Calculated properties

Ga2CuSe3Cl (Cm, no. 8)
functional: r2SCAN+rVV10
conduction-band density-of-states effective mass: 0.22 m_0
N_c at 300 K: 2.5e+18 per cm³
E_CB2 − E_CB1: 0.44 eV
effective mass of a hole (m*_h): 0.79 m_0
m*_DOS,h: 2.2 m_0
effective valence band density of states (300 K): 8.2e+19 per cm³